Relaxed structures from a DFT study of interstitial O near the interface of SiO2 on the polar faces of 4H-SiC

They can include metastable forms and reference structures, such as a clean host or a free molecule. Learned potentials proposed many of the starting structures, and made any amorphous part.

A periodic cell (C91H8O64Si120, charge -1, net moment 1 μB), relaxed in r2SCAN:
283
Lattice="11.0972 0 0 -0.4268 11.089 0 -0.8096 0.6209 25.9901" pbc="T T T"
C 4.107 4.599 0.497
C 3.233 7.603 0.629
C 8.007 1.028 0.737
C 4.961 1.618 0.686
C 1.028 5.275 0.736
C 6.219 6.84 0.68
C 10.906 0.104 0.809
C 1.931 2.361 0.779
C 10.062 3.025 0.792
C 7.08 3.866 0.778
C 9.245 6.034 0.813
C 0.24 8.27 0.822
C 5.365 9.8 0.754
C 2.363 10.538 0.77
C 8.351 9.022 0.965
Si 2.807 5.83 1.164
Si 3.665 2.88 1.252
Si 5.785 5.111 1.277
Si 7.911 7.285 1.335
Si 4.943 8.066 1.313
Si 1.952 8.794 1.345
Si 7.086 10.314 1.252
Si 1.508 0.643 1.398
Si 6.637 2.155 1.355
Si 0.649 3.557 1.393
Si 8.786 4.291 1.389
Si -0.174 6.564 1.436
Si 10.064 9.491 1.426
Si 4.081 11.015 1.362
Si 9.677 1.345 1.509
C 2.792 5.824 3.129
C 6.631 2.135 3.244
C 3.655 2.883 3.179
C 5.766 5.093 3.19
C 7.918 7.289 3.243
C 4.925 8.055 3.208
C 1.95 8.785 3.241
C 7.07 10.3 3.202
C 4.076 11.013 3.246
C 1.513 0.651 3.28
C 9.638 1.371 3.345
C 0.655 3.59 3.274
C 8.773 4.334 3.267
C -0.179 6.551 3.295
C 10.062 9.507 3.307
Si 5.345 3.373 3.845
Si 2.376 4.11 3.829
Si 4.488 6.325 3.818
Si 6.635 8.553 3.83
Si 6.207 0.412 3.867
Si 3.225 1.16 3.865
Si 0.247 1.877 3.93
Si 8.333 2.615 3.897
Si 10.48 4.825 3.896
Si 7.473 5.572 3.856
Si 1.537 7.053 3.855
Si 9.622 7.784 3.895
Si 3.65 9.285 3.866
Si 0.671 10.01 3.904
Si 8.764 10.733 3.908
C 5.338 3.368 5.75
C 2.367 4.111 5.744
C 4.48 6.329 5.729
C 6.617 8.55 5.738
C 6.194 0.404 5.763
C 3.213 1.158 5.77
C 0.227 1.881 5.806
C 8.321 2.617 5.779
C 10.466 4.834 5.778
C 7.465 5.578 5.752
C 1.52 7.058 5.755
C 9.61 7.789 5.781
C 3.636 9.288 5.765
C 0.655 10.016 5.795
C 8.749 10.74 5.79
Si 1.508 0.656 6.415
Si 9.601 1.381 6.395
Si 6.607 2.125 6.385
Si 3.637 2.88 6.394
Si 0.662 3.614 6.39
Si 8.749 4.346 6.38
Si 5.752 5.098 6.367
Si 2.787 5.83 6.388
Si -0.193 6.563 6.379
Si 7.887 7.311 6.367
Si 4.911 8.052 6.374
Si 1.936 8.782 6.4
Si 10.036 9.516 6.406
Si 7.038 10.263 6.4
Si 4.061 11.011 6.398
C 7.872 7.321 8.244
C 1.492 0.661 8.304
C 9.588 1.382 8.267
C 6.591 2.118 8.269
C 3.625 2.876 8.295
C 0.656 3.618 8.269
C 8.742 4.348 8.258
C 5.737 5.102 8.253
C 2.772 5.831 8.289
C -0.2 6.571 8.256
C 4.898 8.053 8.272
C 1.921 8.785 8.29
C 10.024 9.525 8.29
C 7.024 10.269 8.293
C 4.045 11.01 8.296
Si 7 3.849 8.848
Si 9.172 6.105 8.837
Si 7.882 0.909 8.923
Si 1.92 2.392 8.937
Si 10.048 3.098 8.86
Si 4.043 4.598 8.931
Si 1.063 5.337 8.922
Si 6.172 6.822 8.899
Si 3.199 7.556 8.928
Si 0.208 8.291 8.911
Si 8.305 9.036 8.909
Si 5.316 9.774 8.931
Si 2.341 10.513 8.928
Si -0.654 11.257 8.917
Si 4.891 1.642 8.952
C 10.048 3.091 10.72
C 6.979 3.843 10.699
C 9.158 6.113 10.685
C 7.873 0.918 10.831
C 1.905 2.402 10.843
C 4.034 4.6 10.84
C 1.048 5.337 10.831
C 6.16 6.825 10.798
C 3.189 7.56 10.833
C 0.191 8.288 10.8
C 8.291 9.038 10.801
C 5.302 9.778 10.835
C 2.322 10.517 10.815
C -0.671 11.268 10.806
C 4.875 1.642 10.883
Si 8.727 4.349 11.116
Si 1.467 0.668 11.425
Si 5.765 5.088 11.407
Si -0.264 6.556 11.412
Si 7.875 7.294 11.401
Si 1.891 8.792 11.436
Si 10.007 9.536 11.403
Si 7.013 10.274 11.444
Si 9.581 1.421 11.46
Si 6.6 2.159 11.467
Si 3.594 2.891 11.524
Si 0.598 3.615 11.47
Si 2.759 5.837 11.47
Si 4.891 8.057 11.482
Si 4.011 10.991 11.5
C 8.723 4.336 12.839
C 1.458 0.67 13.278
C 5.798 5.08 13.285
C -0.304 6.531 13.313
C 7.881 7.268 13.296
C 1.858 8.792 13.307
C 9.995 9.553 13.266
C 7.002 10.277 13.324
C 9.567 1.452 13.428
C 6.603 2.174 13.401
C 0.547 3.62 13.417
C 2.766 5.855 13.372
C 4.892 8.057 13.427
C 3.994 10.976 13.421
C 3.562 2.911 13.494
Si 7.62 5.435 13.816
Si 8.34 2.876 13.898
Si 10.179 4.789 13.867
Si 4.534 6.3 13.941
Si 1.402 7.07 13.912
Si 9.574 7.816 13.865
Si 0.59 10.038 13.896
Si 8.709 10.779 13.925
Si 6.148 0.419 13.971
Si 3.132 1.133 14.008
Si 0.206 1.866 14.002
Si 5.329 3.413 13.984
Si 6.637 8.528 13.97
Si 2.223 4.194 14.06
Si 3.523 9.216 14.078
C 8.705 4.407 15.163
H 1.234 7.145 15.356
O 9.502 7.963 15.492
O 0.604 10.193 15.537
O 6.036 0.391 15.58
O 2.89 0.985 15.634
O 5.489 3.646 15.609
O 4.761 6.177 15.568
O 6.951 8.58 15.597
O 8.705 10.538 15.552
O 0.389 1.651 15.657
O 1.937 4.498 15.664
O 3.247 8.964 15.692
Si 8.447 9.034 16.131
H 8.685 4.451 16.247
Si 1.451 0.511 16.269
Si 5.136 4.926 16.54
Si 6.163 0.797 17.127
H 10.372 1.787 17.058
Si 2.337 5.159 17.104
O 2.387 6.768 17.1
O 7.424 1.8 17.236
Si 2.94 8.3 17.178
O 3.815 4.58 17.404
O 4.845 1.623 17.598
O 6.212 5.296 17.674
O 8.671 9.026 17.692
O 9.973 1.576 17.913
O 4.401 8.266 17.86
O 5.931 10.488 17.929
O 1.04 11.452 17.86
O 1.873 9.084 18.105
Si 8.563 2.203 18.316
O 1.422 4.611 18.316
O 8.683 3.825 18.418
O 8.804 6.491 18.537
Si 5.476 9.126 18.698
Si 8.322 8.006 18.895
Si 4.466 2.269 19.038
O 6.704 8.133 19.03
Si 1.191 10.278 19.042
O 2.892 2.599 19.181
Si 5.835 5.067 19.277
O 5.361 3.536 19.439
Si 8.659 5.121 19.392
Si 1.806 3.7 19.618
O 8.069 1.572 19.71
H 4.822 6.003 19.757
O -0.149 10.024 19.844
O 4.894 1.133 20.073
O 7.209 5.215 20.119
O 4.772 9.567 20.078
O 2.36 10.675 20.135
O 0.449 3.014 20.169
O 9.093 8.447 20.187
O 9.807 4.965 20.517
Si 3.895 10.818 20.601
O 2.41 4.613 20.845
Si 9.723 9.618 21.135
Si 8.566 1.314 21.222
Si -0.586 3.688 21.237
O 9.186 11.187 21.251
O 9.385 2.645 21.696
O 1.137 6.717 21.758
O 7.181 1.184 22.095
Si 1.658 5.233 22.15
O -0.198 9.034 22.154
O 4.25 10.948 22.167
O 8.376 9.159 22.332
O 0.361 4.266 22.445
Si 0.255 7.64 22.766
Si 5.547 11.557 22.936
O 10.065 6.733 23.211
O 2.566 5.384 23.488
Si 7.585 9.443 23.65
O 6.254 10.358 23.701
O 5.303 1.359 24.102
O 8.895 4.426 24.11
O 1.229 7.855 24.064
O 4.228 3.629 24.234
O 6.8 8.09 24.241
O 9.794 1.976 24.323
O 5.093 5.967 24.303
O 4.019 8.203 24.269
O 2.408 10.096 24.345
O 2.643 1.567 24.396
O -0.003 11.18 24.385
Si 9.678 5.83 24.475
Si 3.728 5.106 24.587
O 8.621 10.346 24.613
Si 4.111 2.148 24.809
Si 5.402 7.495 24.791
Si 2.51 8.541 24.762
Si 1.512 11.291 24.911
Si 9.625 11.577 24.945
Si 8.851 3.088 25.047
O 7.493 2.128 25.338
O -0.013 5.596 25.302
O 8.657 6.723 25.367
H 4.537 10.435 25.648
H 1.038 2.988 25.674
H 6.304 4.467 25.674
H -0.616 8.861 25.717

A periodic cell (C91H8O64Si120, charge -2), relaxed in r2SCAN:
283
Lattice="11.0972 0 0 -0.4268 11.089 0 -0.8096 0.6209 25.9901" pbc="T T T"
C 4.069 4.656 0.529
C 4.947 1.644 0.638
C 1.926 2.356 0.735
C 9.148 6.059 0.72
C 6.173 6.88 0.693
C 3.203 7.655 0.655
C 8.28 9.056 0.714
C 10.857 0.145 0.77
C 7.961 1.047 0.754
C 9.983 3.062 0.755
C 7.033 3.901 0.784
C 1.081 5.404 0.776
C 0.183 8.336 0.773
C 5.316 9.833 0.796
C 2.324 10.569 0.757
Si 0.633 3.661 1.064
Si 3.629 2.913 1.224
Si 2.791 5.887 1.21
Si 6.604 2.189 1.346
Si 5.75 5.148 1.284
Si -0.222 6.587 1.297
Si 7.868 7.33 1.339
Si 4.899 8.102 1.331
Si 1.901 8.83 1.332
Si 7.04 10.344 1.283
Si 1.469 0.679 1.379
Si 8.753 4.331 1.364
Si 9.991 9.531 1.364
Si 4.038 11.057 1.351
Si 9.642 1.403 1.482
C 6.595 2.165 3.242
C 3.627 2.91 3.159
C 0.623 3.608 3.201
C 5.737 5.128 3.199
C 2.778 5.868 3.157
C -0.232 6.585 3.215
C 7.879 7.337 3.234
C 4.891 8.087 3.225
C 1.906 8.818 3.228
C 7.038 10.326 3.205
C 4.038 11.048 3.24
C 1.474 0.677 3.263
C 9.606 1.403 3.327
C 8.74 4.366 3.251
C 10.006 9.537 3.255
Si 3.186 1.194 3.843
Si 5.311 3.404 3.832
Si 2.316 4.131 3.775
Si 10.473 4.84 3.824
Si 7.452 5.604 3.837
Si 4.46 6.356 3.829
Si 1.486 7.076 3.813
Si 6.601 8.584 3.832
Si 6.174 0.443 3.855
Si 0.221 1.936 3.883
Si 8.307 2.648 3.873
Si 9.594 7.808 3.855
Si 3.61 9.316 3.852
Si 0.622 10.04 3.867
Si 8.735 10.769 3.886
C 5.316 3.392 5.745
C 2.347 4.133 5.721
C 10.449 4.861 5.743
C 7.448 5.605 5.743
C 4.464 6.355 5.74
C 1.49 7.081 5.731
C 6.595 8.575 5.742
C 6.172 0.427 5.757
C 3.188 1.182 5.758
C 0.204 1.903 5.786
C 8.301 2.641 5.767
C 9.591 7.815 5.757
C 3.61 9.312 5.759
C 0.625 10.038 5.772
C 8.729 10.764 5.778
Si -0.215 6.582 6.349
Si 7.873 7.335 6.349
Si 1.481 0.68 6.388
Si 9.587 1.406 6.372
Si 6.59 2.149 6.367
Si 3.612 2.906 6.371
Si 0.642 3.638 6.352
Si 8.74 4.372 6.351
Si 5.737 5.121 6.354
Si 2.762 5.849 6.359
Si 4.89 8.077 6.366
Si 1.907 8.802 6.373
Si 10.014 9.538 6.384
Si 7.02 10.288 6.387
Si 4.038 11.035 6.381
C 8.736 4.365 8.245
C 5.732 5.119 8.247
C -0.21 6.588 8.242
C 7.867 7.34 8.238
C 1.482 0.677 8.291
C 9.58 1.399 8.257
C 6.585 2.135 8.262
C 3.616 2.893 8.284
C 0.646 3.636 8.252
C 2.761 5.85 8.275
C 4.89 8.074 8.271
C 1.909 8.803 8.277
C 10.014 9.542 8.281
C 7.018 10.288 8.29
C 4.037 11.028 8.289
Si 10.043 3.114 8.844
Si 6.998 3.866 8.834
Si 9.167 6.12 8.821
Si 7.878 0.926 8.912
Si 4.884 1.66 8.934
Si 1.911 2.409 8.916
Si 4.035 4.616 8.91
Si 1.055 5.352 8.9
Si 6.168 6.839 8.884
Si 3.19 7.572 8.91
Si 0.2 8.306 8.894
Si 8.3 9.053 8.899
Si 5.311 9.793 8.92
Si 2.333 10.529 8.911
Si -0.661 11.273 8.902
C 10.053 3.099 10.714
C 6.987 3.853 10.692
C 9.163 6.123 10.678
C 7.88 0.927 10.832
C 1.908 2.413 10.833
C 4.038 4.613 10.828
C 1.053 5.346 10.821
C 6.167 6.835 10.79
C 3.193 7.572 10.826
C 0.195 8.3 10.794
C 8.297 9.05 10.802
C 5.311 9.79 10.833
C 2.328 10.528 10.808
C -0.666 11.278 10.804
C 4.881 1.655 10.873
Si 8.734 4.358 11.106
Si 1.474 0.679 11.414
Si 5.772 5.096 11.391
Si -0.256 6.564 11.398
Si 7.883 7.303 11.391
Si 1.898 8.803 11.423
Si 10.015 9.546 11.4
Si 7.022 10.284 11.447
Si 9.589 1.429 11.456
Si 6.607 2.168 11.454
Si 3.6 2.904 11.502
Si 0.605 3.625 11.457
Si 2.764 5.847 11.456
Si 4.902 8.065 11.467
Si 4.022 11.002 11.485
C 8.739 4.339 12.834
C 1.477 0.677 13.276
C 5.814 5.081 13.276
C -0.285 6.534 13.305
C 7.901 7.272 13.291
C 1.878 8.798 13.303
C 10.016 9.559 13.275
C 7.02 10.28 13.341
C 9.585 1.451 13.447
C 6.619 2.177 13.392
C 0.564 3.625 13.418
C 2.781 5.859 13.366
C 4.918 8.056 13.416
C 4.018 10.982 13.414
C 3.58 2.92 13.475
Si 7.635 5.439 13.807
Si 8.355 2.88 13.893
Si 10.195 4.794 13.861
Si 4.552 6.298 13.931
Si 1.42 7.073 13.905
Si 9.596 7.815 13.856
Si 0.617 10.045 13.897
Si 8.728 10.774 13.948
Si 6.168 0.428 13.979
Si 3.16 1.145 13.981
Si 0.227 1.872 14.007
Si 5.346 3.412 13.97
Si 6.662 8.525 13.975
Si 3.555 9.215 14.049
Si 2.243 4.197 14.053
C 8.718 4.409 15.16
H 1.26 7.147 15.352
O 9.539 7.939 15.487
O 0.666 10.207 15.546
O 6.056 0.434 15.596
O 2.951 1.016 15.615
O 5.509 3.621 15.601
O 4.786 6.16 15.56
O 6.988 8.555 15.608
O 8.733 10.505 15.58
O 0.436 1.655 15.67
O 1.978 4.485 15.668
O 3.324 8.94 15.669
H 8.697 4.449 16.247
Si 8.486 8.993 16.155
Si 1.526 0.532 16.253
Si 5.181 4.91 16.53
H 10.387 1.744 17.081
Si 2.39 5.126 17.112
O 2.444 6.744 17.103
Si 3.078 8.242 17.134
Si 6.213 0.734 17.166
O 7.423 1.787 17.336
O 3.869 4.555 17.404
O 6.271 5.281 17.648
O 8.759 8.921 17.716
O 4.858 1.411 17.763
O 4.54 8.179 17.804
O 9.99 1.469 17.919
O 6.09 10.386 17.865
O 1.205 11.471 17.854
O 2.083 9.091 18.088
O 1.493 4.574 18.334
Si 8.608 2.128 18.394
O 8.773 3.743 18.52
O 8.96 6.447 18.711
Si 5.59 9.054 18.657
Si 8.398 7.949 18.967
O 6.783 8.041 19.041
Si 1.475 10.301 18.989
Si 4.543 2.197 19.157
O 2.989 2.612 19.297
Si 5.894 5.017 19.254
O 5.489 3.459 19.365
Si 8.723 5.042 19.511
Si 1.87 3.711 19.68
H 4.839 5.907 19.724
O 0.094 9.971 19.741
O 8.171 1.404 19.77
O 4.873 9.559 19.996
O 7.239 5.159 20.109
O 0.525 2.968 20.186
O 2.529 10.659 20.183
O 4.968 1.162 20.311
O 9.066 8.556 20.279
O 9.825 4.831 20.66
Si 4.078 10.759 20.707
O 2.387 4.687 20.887
Si -1.003 9.627 20.899
Si 8.675 1.125 21.282
Si -0.504 3.56 21.318
O 9.247 10.94 21.326
O 9.537 2.424 21.713
O 0.92 6.655 21.833
O 7.344 0.917 22.187
Si 1.6 5.239 22.224
O -0.301 8.955 22.184
O 4.539 10.666 22.253
O 0.435 4.124 22.516
O 7.46 6.434 22.683
Si 0.091 7.552 22.916
Si 5.621 11.576 23.083
O 2.519 5.543 23.511
O 9.976 6.728 23.512
O 5.198 1.672 23.734
Si 8.475 6.066 23.769
O 8.56 4.4 24.014
O 1.134 7.871 24.126
O 4.032 3.727 24.243
O 9.721 2.08 24.325
O 5.052 5.998 24.344
O 3.917 8.179 24.276
O 6.564 8.438 24.263
O 2.341 10.095 24.327
O 8.688 10.443 24.342
O -0.013 11.299 24.334
O 2.648 1.555 24.351
O 6.158 10.824 24.387
Si 3.647 5.212 24.632
Si 4.075 2.228 24.738
Si 5.334 7.529 24.797
Si 2.433 8.547 24.791
Si 10.046 0.602 24.895
Si 7.284 9.768 24.858
Si 1.49 11.319 24.904
Si 8.714 3.176 25.018
O 7.396 2.14 25.349
O 8.098 6.673 25.296
H 1.11 2.915 25.63
O 0.067 5.197 25.567
H 6.248 4.514 25.679
H -0.637 8.945 25.666
H 4.476 10.455 25.693

A periodic cell (C91H8O64Si120, charge -2), relaxed in r2SCAN:
283
Lattice="11.0972 0 0 -0.4268 11.089 0 -0.8096 0.6209 25.9901" pbc="T T T"
C 4.057 4.606 0.505
C 7.963 1.082 0.647
C 4.941 1.616 0.645
C 3.162 7.607 0.635
C 8.325 8.976 0.591
Si 7.034 10.305 0.645
C 0.977 5.292 0.72
C 6.132 6.846 0.722
C 5.235 9.787 0.735
C 10.855 0.103 0.755
C 1.887 2.367 0.756
C 10.02 3.054 0.768
C 7.024 3.885 0.793
C 9.183 6.058 0.803
C 0.187 8.283 0.798
C 2.318 10.552 0.761
Si 3.632 2.871 1.22
Si 2.755 5.837 1.164
Si 6.598 2.157 1.342
Si 5.733 5.12 1.3
Si 7.86 7.355 1.291
Si 4.872 8.075 1.339
Si 1.889 8.81 1.335
Si 9.939 9.477 1.328
Si 1.45 0.645 1.369
Si 0.605 3.569 1.367
Si 8.737 4.314 1.374
Si -0.23 6.582 1.418
Si 4.037 11.033 1.367
Si 9.622 1.348 1.452
C 2.75 5.833 3.126
C 6.592 2.141 3.233
C 3.617 2.886 3.16
C 5.721 5.1 3.203
C 7.871 7.313 3.21
C 4.872 8.066 3.223
C 1.901 8.799 3.231
C 9.993 9.516 3.24
C 7.02 10.301 3.19
C 4.031 11.03 3.246
C 1.464 0.661 3.256
C 9.59 1.38 3.302
C 0.616 3.602 3.254
C 8.733 4.351 3.256
C -0.223 6.565 3.28
Si 6.197 0.394 3.828
Si 3.183 1.167 3.845
Si 5.31 3.373 3.832
Si 2.339 4.115 3.807
Si 7.437 5.6 3.831
Si 4.449 6.338 3.816
Si 1.492 7.067 3.836
Si 6.602 8.6 3.794
Si 8.681 10.732 3.847
Si 0.195 1.883 3.895
Si 8.294 2.622 3.867
Si 10.441 4.84 3.873
Si 9.569 7.806 3.858
Si 3.606 9.302 3.854
Si 0.6 10.018 3.858
C 5.308 3.377 5.742
C 2.338 4.122 5.73
C 7.438 5.592 5.738
C 4.448 6.34 5.729
C 1.489 7.071 5.743
C 6.585 8.555 5.73
C 6.16 0.419 5.752
C 3.177 1.17 5.758
C 0.194 1.894 5.783
C 8.293 2.628 5.762
C 10.439 4.847 5.763
C 9.579 7.805 5.759
C 3.603 9.302 5.759
C 0.617 10.026 5.767
C 8.725 10.755 5.766
Si 5.727 5.109 6.347
Si 7.857 7.328 6.345
Si 1.474 0.665 6.386
Si 9.572 1.387 6.367
Si 6.58 2.13 6.363
Si 3.609 2.889 6.374
Si 0.633 3.625 6.365
Si 8.722 4.357 6.356
Si 2.758 5.842 6.37
Si -0.224 6.579 6.355
Si 4.886 8.066 6.356
Si 1.903 8.798 6.375
Si 10.002 9.533 6.377
Si 7.012 10.275 6.365
Si 4.036 11.027 6.377
C 8.727 4.36 8.246
C 5.723 5.114 8.242
C -0.218 6.585 8.243
C 7.859 7.334 8.235
C 1.473 0.673 8.288
C 9.572 1.395 8.253
C 6.578 2.131 8.259
C 3.609 2.888 8.284
C 0.639 3.63 8.254
C 2.754 5.845 8.278
C 4.881 8.067 8.265
C 1.901 8.8 8.277
C 10.006 9.537 8.277
C 7.01 10.282 8.28
C 4.029 11.024 8.286
Si 10.033 3.109 8.842
Si 6.989 3.861 8.831
Si 9.157 6.118 8.82
Si 7.869 0.919 8.904
Si 4.879 1.655 8.931
Si 1.905 2.404 8.916
Si 4.029 4.612 8.91
Si 1.047 5.35 8.902
Si 6.16 6.836 8.88
Si 3.184 7.571 8.909
Si 0.192 8.305 8.893
Si 8.291 9.05 8.893
Si 5.306 9.789 8.912
Si 2.327 10.527 8.909
Si -0.671 11.268 8.898
C 10.046 3.102 10.711
C 6.98 3.856 10.689
C 9.157 6.127 10.676
C 7.873 0.93 10.825
C 1.902 2.416 10.831
C 4.032 4.617 10.825
C 1.046 5.35 10.821
C 6.16 6.838 10.787
C 3.187 7.576 10.823
C 0.188 8.303 10.793
C 8.29 9.053 10.798
C 5.304 9.792 10.826
C 2.322 10.532 10.806
C -0.673 11.281 10.799
C 4.875 1.658 10.87
Si 8.727 4.362 11.103
Si 1.466 0.682 11.409
Si 9.582 1.433 11.449
Si 6.601 2.172 11.45
Si 5.766 5.101 11.389
Si -0.264 6.57 11.398
Si 7.876 7.308 11.388
Si 1.891 8.808 11.421
Si 10.008 9.55 11.396
Si 7.015 10.287 11.439
Si 3.596 2.909 11.499
Si 0.599 3.629 11.454
Si 2.759 5.852 11.454
Si 4.895 8.07 11.463
Si 4.017 11.006 11.48
C 8.733 4.349 12.83
C 1.471 0.688 13.27
C 5.809 5.091 13.273
C -0.292 6.545 13.306
C 7.894 7.282 13.291
C 1.872 8.808 13.3
C 10.01 9.569 13.271
C 7.015 10.29 13.331
C 9.579 1.463 13.434
C 6.614 2.188 13.388
C 0.56 3.637 13.415
C 2.778 5.871 13.364
C 4.911 8.068 13.412
C 4.015 10.992 13.41
C 3.577 2.932 13.47
Si 7.63 5.448 13.804
Si 8.35 2.889 13.887
Si 10.189 4.803 13.858
Si 4.55 6.312 13.928
Si 1.415 7.084 13.902
Si 9.588 7.827 13.859
Si 0.611 10.057 13.894
Si 8.723 10.788 13.934
Si 6.166 0.44 13.975
Si 3.156 1.158 13.97
Si 0.22 1.885 13.998
Si 5.343 3.425 13.969
Si 2.242 4.209 14.049
Si 6.655 8.539 13.969
Si 3.548 9.23 14.045
C 8.713 4.417 15.156
H 1.254 7.158 15.349
O 9.525 7.963 15.492
O 0.658 10.229 15.541
O 6.074 0.449 15.592
O 2.947 1.038 15.601
O 5.51 3.645 15.601
O 4.796 6.184 15.557
O 6.978 8.581 15.603
O 8.727 10.535 15.567
O 0.422 1.676 15.659
O 1.988 4.506 15.665
O 3.311 8.971 15.665
Si 8.473 9.028 16.145
Si 1.52 0.561 16.237
H 8.691 4.456 16.242
Si 5.189 4.936 16.53
H 10.385 1.795 17.118
Si 2.397 5.166 17.101
O 2.437 6.782 17.096
Si 3.061 8.286 17.136
Si 6.22 0.778 17.159
O 7.455 1.804 17.33
O 3.877 4.601 17.408
O 4.88 1.512 17.711
O 6.279 5.305 17.656
O 8.734 8.994 17.71
O 1.637 0.439 17.834
O 4.525 8.219 17.8
O 6.052 10.439 17.892
O 10.008 1.56 17.976
O 2.059 9.136 18.084
O 1.5 4.617 18.325
Si 8.599 2.186 18.419
O 8.726 3.817 18.503
O 8.933 6.534 18.703
Si 5.547 9.106 18.68
Si 8.369 8.039 18.965
Si 1.454 10.363 18.976
Si 4.561 2.231 19.139
O 6.757 8.102 19.055
O 3.001 2.64 19.263
Si 5.894 5.057 19.26
O 5.494 3.505 19.401
Si 8.713 5.117 19.478
Si 1.899 3.743 19.653
H 4.843 5.954 19.726
O 0.029 10.077 19.669
O 8.146 1.516 19.808
O 4.796 9.571 20.006
O 7.239 5.252 20.136
O 4.976 1.158 20.244
O 0.547 3.038 20.186
O 2.481 10.713 20.187
O 9.029 8.651 20.283
O 9.839 4.925 20.609
Si 4.036 10.798 20.734
O 2.455 4.703 20.86
Si 10.049 9.77 20.854
Si 8.619 1.26 21.348
Si -0.494 3.655 21.283
O 9.223 11.072 21.326
O 9.554 2.547 21.719
O 1.088 6.75 21.751
O -0.243 9.062 22.074
Si 1.68 5.293 22.172
O 7.308 1.283 22.285
O 4.433 10.747 22.27
O 0.434 4.271 22.476
Si 0.196 7.673 22.751
O 6.79 10.003 22.841
Si 5.797 11.339 23.103
O 9.983 6.806 23.18
O 2.558 5.493 23.507
O 5.272 1.436 23.857
O 8.885 4.479 24.053
O 1.124 7.911 24.056
O 4.137 3.646 24.209
O 9.763 2.039 24.324
O 5.074 5.94 24.339
O 3.908 8.13 24.273
O 6.652 8.116 24.34
O 2.368 10.087 24.335
O 8.808 10.373 24.312
O 0.034 11.298 24.321
O 2.663 1.566 24.369
Si 7.292 9.664 24.409
Si 9.628 5.885 24.459
Si 3.692 5.113 24.614
Si 4.154 2.133 24.72
Si 2.43 8.539 24.779
O 6.191 10.856 24.842
Si 5.292 7.466 24.85
Si 1.521 11.321 24.906
Si 9.652 11.627 24.878
Si 8.807 3.158 25.014
O 7.396 2.319 25.279
O -0.056 5.656 25.271
O 8.597 6.75 25.351
H 1 2.993 25.651
H 6.243 4.488 25.689
H -0.651 8.857 25.693
H 4.169 10.362 25.662
